According to optB88-vdW//rev-vdW-DF2, W(C2H4)F5 adsorbed on W(110) (remark: the same calculation in rev-vdW-DF2 missed its lab check; a bond is so stretched that an adsorbate may be little more than its pieces) has a formation energy referenced to solid W and gas-phase CH4, HF and H2 of -3.38 eV.

At the DFT-r2SCAN level, F_i defect in amorphous In-Ga-Zn oxide, cation ratio In:Ga:Zn = 4:2:3 (at a site where it rests at charge -1 as a fluoride ion, with F bonded to Zn at 2.08 Å, Zn at 2.19 Å, Zn at 2.29 Å, Fermi level at the conduction band minimum, against ½F2) (remark: a learned potential made the glass; not checked against measurements; one site in one model) shows an E_f (q = -1) of -3.01 eV.

At the r2SCAN+rVV10//rev-vdW-DF2 level, H atom adsorbed on the Ru(10-11) surface (remark: the same calculation in rev-vdW-DF2 missed its lab check) shows an E_form (ref. H2(g)) of -0.80 eV.

According to rev-vdW-DF2, SiCl on the Ru/Si-terminated CsCl-type RuSi(110) surface (remark: this method missed its lab check) has an energy of formation from SiH4(g), HCl(g) and H2(g) of -1.56 eV.